First-principles data

crystal; symmetry; functional; magnetic moment [μB per atom]
Co3Ni2Rh; P-62m, #189; DFT (r2SCAN); 1.33
RbAuAs2; C2/m, #12; r²SCAN+rVV10; 0.00
Mg2Co2O(OH)7; P1; DFT (r2SCAN); 0.00
elpasolite K2LiScF6; -; r²SCAN0; 0.00